DFT results

At the r2SCAN+rVV10 level, Br4 Pd4 Te3 (P-1) shows an elastic constant (C45) of -0.1 GPa, an elastic constant (C46) of -1.1 GPa and an elastic constant (C56) of -2.5 GPa.

At the r2SCAN level, Y4Ni3Au (Pmm2) shows an elastic constant (C44) of 35.3 GPa, an elastic constant (C55) of 26.9 GPa and an elastic constant (C66) of 31.0 GPa.

According to r2SCAN, Zn3Mo2O9 (P21/m) has an elastic constant (C46) of 2.1 GPa.

At the r2SCAN+rVV10 level, Ca6Bi2AsP (P21/c) shows an elastic constant (C44) of 24.8 GPa, an elastic constant (C55) of 19.1 GPa, an elastic constant (C66) of 24.9 GPa, an elastic constant (C15) of 0.2 GPa, an elastic constant (C25) of 0.7 GPa and an elastic constant (C35) of -1.0 GPa.

At the r2SCAN level, Ca1 Pt2 Si2 (P4/nmm) (remark: elastically unstable) shows an elastic constant (C11) of 202 GPa, an elastic constant (C12) of 75.5 GPa, an elastic constant (C13) of 124 GPa, an elastic constant (C33) of 217 GPa, an elastic constant (C44) of 59.1 GPa and an elastic constant (C66) of -1.2 GPa.

According to r2SCAN, Lu2NiSn6 (Cmmm) has an elastic constant (C11) of 140 GPa, an elastic constant (C12) of 38.6 GPa, an elastic constant (C13) of 59.5 GPa, an elastic constant (C22) of 113 GPa, an elastic constant (C23) of 38.0 GPa and an elastic constant (C33) of 123 GPa.

At the r2SCAN level, Ge1 Nb1 Ta1 (Pnma) shows an elastic constant (C11) of 335 GPa, an elastic constant (C12) of 168 GPa, an elastic constant (C13) of 102 GPa, an elastic constant (C22) of 278 GPa, an elastic constant (C23) of 134 GPa and an elastic constant (C33) of 361 GPa.

According to r2SCAN, B2 Mn1 Mo1 (Amm2) has an elastic constant (C11) of 509 GPa, an elastic constant (C12) of 115 GPa, an elastic constant (C13) of 141 GPa, an elastic constant (C22) of 467 GPa, an elastic constant (C23) of 155 GPa and an elastic constant (C33) of 503 GPa.

At the r2SCAN level, Cu5 In1 (P-62m) shows an elastic constant (C11) of 177 GPa, an elastic constant (C12) of 126 GPa, an elastic constant (C13) of 95.3 GPa, an elastic constant (C33) of 232 GPa and an elastic constant (C44) of 40.3 GPa.

At the r2SCAN level, In5 La4 Pt2 (P2/m) shows an elastic constant (C44) of 35.1 GPa, an elastic constant (C55) of 25.2 GPa, an elastic constant (C66) of 30.7 GPa, an elastic constant (C15) of -0.1 GPa, an elastic constant (C25) of -0.7 GPa and an elastic constant (C35) of 4.8 GPa.

At the r2SCAN level, La1 Pd4 Y3 (Pm) shows an elastic constant (C44) of 29.3 GPa, an elastic constant (C55) of 24.5 GPa, an elastic constant (C66) of 34.6 GPa, an elastic constant (C15) of -2.4 GPa, an elastic constant (C25) of 1.1 GPa and an elastic constant (C35) of -1.4 GPa.

At the r2SCAN level, Au3 Ca2 Sb1 (Pmm2) shows an elastic constant (C44) of 28.5 GPa, an elastic constant (C55) of 21.0 GPa and an elastic constant (C66) of 25.8 GPa.

At the r2SCAN level, Al2 La1 Ni4 Y2 (C2/m) shows an elastic constant (C44) of 54.5 GPa, an elastic constant (C55) of 32.7 GPa, an elastic constant (C66) of 26.6 GPa, an elastic constant (C15) of -7.4 GPa, an elastic constant (C25) of -7.3 GPa and an elastic constant (C35) of 17.4 GPa.

According to r2SCAN, Ag1 Ga1 Ge1 O4 (I-4) has an elastic constant (C16) of 1.6 GPa.

At the r2SCAN level, N1 Sn2 Sr6 (Fm-3m) shows an elastic constant (C11) of 64.8 GPa, an elastic constant (C12) of 14.4 GPa and an elastic constant (C44) of 28.6 GPa.

At the r2SCAN level, SrLaPd2Ge4 (Amm2) shows an elastic constant (C11) of 127 GPa, an elastic constant (C12) of 52.6 GPa, an elastic constant (C13) of 80.9 GPa, an elastic constant (C22) of 116 GPa, an elastic constant (C23) of 60.7 GPa and an elastic constant (C33) of 136 GPa.